When the (110) cubic ZnTe surface (F-43m, No. 216) (thickness t = 17.3 Å) is calculated with bond-order (force field), the surface energy is 0.74 J/m2. As measured, it has a surface energy of 0.56 J/m² ((110) face, fracture energy, fracture experiments).
We ran PBEsol on the (11-20) rhombohedral ordered Mg0.5Zn0.5O surface (R-3m, No. 166) (thickness t = 7.5 Å) and found that its surface energy is 1.91 J/m2.